DFT results

Ti_1 on Fe(100) | RPBE (remark: functionals disagree on its spin) | distance to the nearest Fe atom (at the easiest hop's saddle) 2.14 Å | height above the clean surface's outermost atom (at the easiest hop's saddle) 1.11 Å | Bader charge (at the easiest hop's saddle) 0.79 e | magnitude of its Hirshfeld spin moment (at the easiest hop's saddle) 0.97 μB